Calculated properties

With PET-OMat-S (machine-learned potential), we obtain for Ca4ZnCdSi2 (P4/mmm) an energy of mixing from Ca2ZnSi and Ca2CdSi in the Fm-3m structure of 0.804 meV/atom.

Calculations on Ca8ZnCd3Si4 (Pm-3m) with r2SCAN yield an energy of mixing from Ca2ZnSi and Ca2CdSi in the Fm-3m structure of 0.524 meV/atom.